With BLYP, we obtain for Cu (remark: doubtful) a shear modulus (VRH average) of 37.68 GPa, an aggregate Young's modulus Y (VRH) of 102.1 GPa, a single-crystal elastic constant C11 of 145.3 GPa, a single-crystal elastic constant C12 of 102.6 GPa, a single-crystal elastic constant C44 of 55.10 GPa and a Poisson's ratio (Hill) of 0.354. Measurements on Cu (Fm-3m) find a shear modulus of 45 GPa (approximate), a Young's modulus of 123 GPa (fcc), a C11 of 168.4 GPa (cubic, single crystal, 298 K), a C12 of 121.4 GPa (A1, single crystal, 298 K, adiabatic), a C44 of 75.6 GPa (cubic, single crystal) and a Poisson's ratio of 0.35 (fcc).
With MACE-MPA-0 (machine-learned potential), we obtain for CdZn3Se2Te2 [P-4m2] a shear modulus (VRH average) of 18.52 GPa, an aggregate Young's modulus Y (VRH) of 49.04 GPa, a single-crystal elastic constant C11 of 76.65 GPa, a single-crystal elastic constant C12 of 22.29 GPa, a single-crystal elastic constant C13 of 39.50 GPa and a single-crystal elastic constant C33 of 62.05 GPa.